Simulation summary

Within r2SCAN+rVV10, AuSr16Tl15Br32Cl16 (space group Cm) is found to have an E_form of -1.9 eV atom⁻¹.

WSn4Ti15O40 (space group P1) was studied in r2SCANh, where its E_form equals -3.0 eV atom⁻¹.

Within DFT (r2SCAN), Ca4GdO4N (space group I4/m) is found to have an E_form of -2.9 eV atom⁻¹.

Within r2SCAN+D4, GeSiSe3 (space group P21/c) is found to have an E_form of -0.3 eV atom⁻¹.

Within DFT (r2SCAN), Ca3Ba2Si2N6 (space group C2/m) is found to have an E_form of -1.2 eV atom⁻¹.

Within r2SCAN+rVV10, Zn3BaO4 (space group P3_121) is found to have an E_form of -2.0 eV atom⁻¹.

HfGeO4 (space group I41/amd) was studied in DFT (r2SCAN), where its E_form equals -2.8 eV atom⁻¹.

Within DFT (r2SCAN), Rb4Ba4TiNb2WO15(O2) (space group P1) is found to have an E_form of -2.7 eV atom⁻¹.

Within HSE06+D3, N2H8ThW6S20Br14 (space group P-1) is found to have an E_form of -0.6 eV atom⁻¹.

Within DFT (r2SCAN), NiCaGe (space group P4/nmm) is found to have an E_form of -0.6 eV atom⁻¹.

BiYCs2S4 (space group P2/c) was studied in r2SCAN+rVV10, where its E_form equals -1.6 eV atom⁻¹.

Within DFT (r2SCAN), AlReWSi3 (space group Amm2) is found to have an E_form of -0.4 eV atom⁻¹.

BaPb3 (space group Pm-3m) (no spin) was studied in r2SCAN+rVV10, where its E_form equals -0.5 eV atom⁻¹. In experiments on BaPb3 (R-3m), the formation enthalpy is -42 kcal/mol (298 K).

Within r2SCANh, TcLa11Te11S6I (space group Cm) is found to have an E_form of -1.9 eV atom⁻¹.

Within hybrid DFT (HSE06), ZnS2H2 (space group Fdd2) is found to have an E_form of -0.5 eV atom⁻¹.

Bi4PbBa3O12 (space group P1) was studied in PBE0, where its E_form equals -1.6 eV atom⁻¹.